Computed values

Within DFT-r2SCAN, Nb3S4 [#176] (calculated at 300 K) is found to have a median mean free path Λ of thermal energy carriers of 41 nm, a median phonon group velocity (heat-carrying modes) of 2.8 km s⁻¹ and a median lifetime of heat-carrying phonons of 15 ps.
Within r2SCAN+U, B2CrInO6 [#148] (calculated at 300 K) is found to have a median mean free path Λ of thermal energy carriers of 100 nm, a median phonon group velocity (heat-carrying modes) of 4.0 km s⁻¹ and a median lifetime of heat-carrying phonons of 21 ps.
Within DFT-r2SCAN, CaMg3O4 [#65] (calculated at 600 K) is found to have a median mean free path Λ of thermal energy carriers of 12 nm, a median phonon group velocity (heat-carrying modes) of 5.2 km s⁻¹ and a median lifetime of heat-carrying phonons of 1.9 ps.
MnO4Sn [#119] (calculated at 300 K) was studied in r2SCAN+U, where its median mean free path Λ of thermal energy carriers equals 38 nm, its median phonon group velocity (heat-carrying modes) equals 3.3 km s⁻¹ and its median lifetime of heat-carrying phonons equals 9.7 ps.